Hf3TiSe8 (space group P-4m2) by AM05 (remark: doubtful: it includes the strain energy of another functional's geometry) => heat of formation -0.93 eV atom⁻¹
CuNiMnO4 (space group Cmcm) by PBE+U => heat of formation -1.18 eV atom⁻¹
Fe3TlTe3 (space group P63/m) by TPSS (remark: doubtful: it includes the strain energy of another functional's geometry) => heat of formation -0.12 eV atom⁻¹
CuCd2Zn3O6 (space group P3m1) by DFT (PBE) => heat of formation -1.07 eV atom⁻¹
CoNi3Si4 (space group R3) by SevenNet-0 (machine-learned potential) => heat of formation -0.51 eV atom⁻¹
Cu2InScO4 (space group P2/m) by DFT (PBE) => heat of formation -1.71 eV atom⁻¹
HfTi7Si8 (space group Pmmm) by PET-MAD-S 1.6 (machine-learned potential) => heat of formation -0.52 eV atom⁻¹
ZrTa2C3 (space group C2/m) by DFT (PBE) => heat of formation -0.77 eV atom⁻¹
Ti3MoSi3Ge (space group Pmm2) by PET-MAD-S 1.6 (machine-learned potential) => heat of formation -0.39 eV atom⁻¹
TlCu4Se3 (space group P4/mmm) by r2SCAN+rVV10 (remark: doubtful: it includes the strain energy of another functional's geometry) => heat of formation -0.24 eV atom⁻¹
SnO (stannous oxide) (space group F-43m) by DFT (r2SCAN) (remark: doubtful: it includes the strain energy of another functional's geometry) => heat of formation -0.80 eV atom⁻¹ [experiment: SnO (P4/nmm): formation enthalpy = -281 kJ/mol (298 K)]
PbWSe4 (space group P2/m) by PET-OMat-S (machine-learned potential) (remark: doubtful: it includes the strain energy of another functional's geometry) => heat of formation -0.21 eV atom⁻¹
MoTiSe3Te, sheet by WC (remark: doubtful: it includes the strain energy of another functional's geometry) => heat of formation -0.68 eV atom⁻¹
Ca2ZrTeO6 (space group C2/m) by DFT (PBEsol) (remark: doubtful: it includes the strain energy of another functional's geometry) => heat of formation -2.55 eV atom⁻¹
Sr2CuO2Br2 (space group I4/mmm) by PBE+D3(BJ) => heat of formation -2.09 eV atom⁻¹
MgZnNI (space group R3m) by DFT (r2SCAN) => heat of formation -0.39 eV atom⁻¹